Simulation summary

(Al, Ta) co-doped monoclinic Hf0.5Zr0.5O2 (P21/c) with 3.12% Al and 3.12% Ta on the cation sites (unstressed, disorder represented by a single Hf15Zr15AlTaO64 quasirandom cell) was studied in LDA, where its tr(ε^S)/3 (static, relative) equals 18.7, its lowest principal clamped static permittivity ε^S equals 15.3, its intermediate principal value of the clamped static dielectric tensor equals 19.5 and its highest principal static relative permittivity at constant strain equals 21.3.